DFT-r2SCAN run on Li₆Be₂O₅ in No. 5 finished: V/N = 8.1 Å3/atom
DFT-r2SCAN run on Ba₂MnO₄ in No. 62 finished: largest atomic magnetic moment = 2.17 Bohr magnetons, μ_0M = 0.00 T, energy of the lowest non-ferromagnetic order relative to the ferromagnetic state = -8 meV per magnetic atom
DFT-r2SCAN run on tetra-auricupride (CuAu), (110) facet finished: surface energy σ = 1.29 J m-2
DFT-r2SCAN run on V2RuPd in P4/nmm, (001) surface (remark: on (001), O next to Pd, H to Pd and V) finished: r2SCAN final-state (FS) energy of H₂O split into neighbouring adsorbates = 0.20 eV
r2SCAN+U run on Ni(IO3)2 in P21 finished: ΔE_f = -0.63 eV per atom [experiment: Ni(IO3)2 (phase not stated): formation enthalpy = -124.5 kcal/mol (298 K)]
DFT-r2SCAN run on Fe₃Co₂ in No. 166 finished: largest atomic magnetic moment = 3.00 Bohr magnetons, μ_0M = 2.47 T, absolute spin polarisation at the Fermi level = 37 %, energy of the lowest non-ferromagnetic order relative to the ferromagnetic state = 231 meV per magnetic atom [experiment: Co0.4Fe0.6 (alloy): saturation magnetisation = 2.45 T (film, electrodeposited with boron reducer, as deposited)]
DFT-r2SCAN run on PdTe₃ in No. 166 finished: ρ = 7.78 g cm⁻³, ΔE vs. competing phases = 111 meV per atom, crystal binding energy relative to isolated atoms = 2.87 eV per atom, density of states at the Fermi level = 0.57 per eV per atom
DFT-r2SCAN run on Dy₄O₅S in No. 10 finished: ΔE_f = -3.66 eV per atom
DFT-r2SCAN run on Y₃Ir₇Si₄ in No. 12, H interstitial (Hᵢ) finished: binding energy (BE) of one additional H atom = -0.03 eV, volume occupied by a single inserted H atom = 2.1 Å³, Δμ_tot of the cell upon incorporation of a single H atom = 0.00 Bohr magnetons
r2SCAN+rVV10 run on PdGaF7 in C2/c finished: ρ = 4.62 g cm⁻³, ΔE vs. competing phases = 32 meV per atom, crystal binding energy relative to isolated atoms = 3.57 eV per atom
DFT-r2SCAN run on Dy₃Co₁₁B₄ in No. 191 finished: ρ = 9.28 g cm⁻³, ΔE vs. competing phases = 36 meV per atom, density of states at the Fermi level = 0.64 per eV per atom
DFT-r2SCAN run on ScCuSn in No. 186 finished: ΔE_f = -0.59 eV per atom
DFT-r2SCAN run on tricalcium dinitride (Ca₃N₂) in No. 164 finished: ρ = 2.88 g cm⁻³, ΔE vs. competing phases = 87 meV per atom, crystal binding energy relative to isolated atoms = 4.04 eV per atom [experiment: Ca3N2 (β): density = 2.64 g/cm³ (X-ray)]
band alignment (HSE06, as a correction to r2SCAN+rVV10) run on Pr₆OsBr₁₀ in No. 2, (001) facet (remark: 4f levels left out) finished: minimum band offset relative to GaAs (HSE06) = -1.04 eV, HSE06 hole injection barrier from GaAs at the lowest-energy surface = -1.04 eV, E_CBM − E_CBM(GaAs) for the most stable facet in HSE06 = 0.07 eV
DFT-r2SCAN run on Ca₄SmAsS₄ in No. 87 finished: V/N = 23.9 Å3/atom
DFT-r2SCAN run on Cu2Te2Se in P-1 finished: ΔE_f = -0.01 eV per atom
r2SCAN+rVV10 run on aluminium metaborate (AlB₃O₆) in No. 14 finished: net magnetization = 0.00 μ_B/atom
DFT-r2SCAN run on MgZnO₂ in No. 141 finished: ρ = 5.32 g cm⁻³, ΔE vs. competing phases = 46 meV per atom, crystal binding energy relative to isolated atoms = 4.47 eV per atom
r2SCAN+U run on KLi₈CuCo₅Si₅O₂₀ in No. 9, (010) facet (remark: with the H2O split) finished: cation-site H₂O adsorption energy = -1.93 eV, adsorption energy difference (CO minus H₂O) at a metal or metalloid cation site = -0.37 eV
DFT-r2SCAN run on LiScTe2 in P-3m1 finished: V/N = 26.0 Å3/atom
r2SCAN+rVV10 run on BaCuSi in P213, (210) surface finished: surface energy σ = 0.90 J m-2
DFT-HSE06 run on CaY₂HfTe₆ in No. 12 finished: computed band-gap energy = 1.37 eV
DFT-HSE06 run on FeSiP₆ in No. 12 finished: computed smallest direct band-gap energy E_g,dir = 0.57 eV
DFT-r2SCAN run on Zr₄Ti₅N₁₀ in No. 2 finished: ΔE_f = -1.87 eV per atom
DFT-r2SCAN run on full-Heusler Co₂CrGe finished: largest atomic magnetic moment = 2.16 Bohr magnetons, μ_0M = 1.01 T, absolute spin polarisation at the Fermi level = 98 %, energy of the lowest non-ferromagnetic order relative to the ferromagnetic state = 96 meV per magnetic atom
DFT-r2SCAN run on BaAu3Ga4 in P4/mmm, (110) surface finished: electron work function = 3.70 eV
an optimally tuned hybrid (PBE-based) run on Rb₂Si₄O₉ in No. 176 finished: tuned percentage of short-range HF exchange = 35.8 %, Wannier spread Ω of the orbital used for tuning = 0.83 Å²
r2SCAN+rVV10 run on K2TiO3 in Cmcm finished: V/N = 15.5 Å3/atom
DFT-r2SCAN run on MnGe in P63/mmc finished: modulus of rigidity = 42 GPa, modulus of elasticity = 110 GPa
DFT-r2SCAN run on Hf₈TlIn₂PbB₆N₂ in No. 156 finished: mean specific surface energy of the Wulff polyhedron = 0.61 J m-2, largest {hkl} Wulff area fraction = 79 %, Wulff shape flatness = 7.35, elongation of the equilibrium morphology = 1, Wadell sphericity of the Wulff polyhedron = 0.52, energy of formation for a particle 5 nanometres in size = -0.784 eV per atom
DFT-r2SCAN run on Ga₂SiO₅ in No. 15 finished: V/N = 9.1 Å3/atom
DFT-r2SCAN run on AlNbReO₆ in No. 65, (100) facet finished: ionization potential (IP) = 5.44 eV